F₄Zr in P2₁/c, (001) facet, t_film = 11.5 Å / hybrid DFT (HSE06) / computed VBM–CBM gap 7.06 eV
MgTaRh2 in I4/mmm / DFT (r2SCAN) / heat of formation -0.62 eV per atom
Nb₃Ni₅Sb₅ in C2, Nb-site Mo (Mo_Nb) (site 1 of 2), site fraction 1/6 / hybrid DFT (HSE06) / substitution energy E_sub 1.81 eV
Li4SrAs2 in R-3m / DFT (r2SCAN) / computed VBM–CBM gap 1.29 eV
CsCuS₃U in Cmcm / DFT (r2SCAN) / DOS within ~0.4 eV of E_F 0.341 states/eV per atom / electron spin polarization in an energy window around E_F 99.99 % / largest local spin magnetic moment μ_spin 1.941 μB
Al₂AsIn₃Sb₄ in C2, (100) facet, t_film = 14.9 Å / HISS / computed lowest direct band-gap energy E_dir 1.430 eV
AgCuZn₂ in R-3m, (11-20) facet, t_film = 4.1 Å / MACE-MPA-0 (machine-learned potential) / surface energy σ 0.91 J/m2
modified-fluorite O₂Ru, Ru-site Al (Al_Ru), site fraction 1/8 / optPBE-vdW / DOS within ~0.4 eV of E_F 0.607 states/eV per atom
Ba2SrCl6 in P-62m, Se substituting for Cl (12-fold site), 1 in 36 / PET-OMat-S (machine-learned potential) / substitution energy E_sub 3.20 eV
STeY₂ in R3m, Te-site Se (Se_Te), site fraction 1/13 / HSEsol (remark: doubtful: the average over energy may be far from the value at the Fermi level itself, and can even change the other way) / DOS within ~0.4 eV of E_F 0.237 states/eV per atom
Cu₃Ga₃Se₈Si in P-4, Cu-site Mn (Mn_Cu) (site 2 of 2), site fraction 1/6 / DFT (PBEsol) / net μ_spin per cell 4.077 μB / largest local spin magnetic moment μ_spin 3.691 μB
Ca₂Ga₃SiZn₄ in P-4m2, Zn-site In (In_Zn) (site 3 of 3), site fraction 1/12 / DFT (r2SCAN) / substitution energy E_sub 0.43 eV